Simulation summary

| crystal | system | method | remark | result |
|---|---|---|---|---|
| cluster of 5 Co atoms on the clean β-Si$_{3}$N$_{4}$(0001) surface | most stable configuration found, no reaction with the surface | r²SCAN+rVV10 | this method missed its lab check; an atom lies within the surface; the surface is metastable, as it has a lower form | single-atom removal energy, referenced to an isolated adatom on the surface -0.61 eV |
| adsorbate-free W(110) surface | ordered monolayer of the phosphonic acid C4H11O3P (R-PO(OH)2 → RPO3H* + ½ H2, R = butyl) | BEEF-vdW on rev-vdW-DF2 geometries | this kind of calculation missed its lab check | optimal packing density among 3.54, 4.04 and 4.72 (lowest energy per molecule) 4.72 molecules/nm² |
| V_O near the a-HfO$_{2}$/a-In$_{3}$GaZn$_{2}$O$_{8}$ interface | site with 1 Ga, 1 In and 1 Zn neighbors in amorphous In$_{3}$GaZn$_{2}$O$_{8}$, 6.6 Å away from interface 2 | HSE06 hybrid DFT | one site in one model; the defect moves or rebonds away from this site | total spin magnetisation in charge state +2 0.00 Bohr magnetons; shortest Ga-In distance across the vacancy in charge state +2 3.65 Å |
| gaseous Hdmamp⁺ | doublet, cation of: 1-dimethylamino-2-methyl-2-propanol | ωB97X-D3(BJ) | - | minimum stockholder (Hirshfeld) spin population summed over the atoms of one CH$_{3}$ group 0.01; max. Hirshfeld spin population per CH$_{3}$ group 0.12; N Hirshfeld spin population 0.63; Hirshfeld spin on the CH$_{2}$ unit 0.06; Hirshfeld spin population on the C atom not bonded to H 0.06; Hirshfeld spin on the OH unit 0.01 |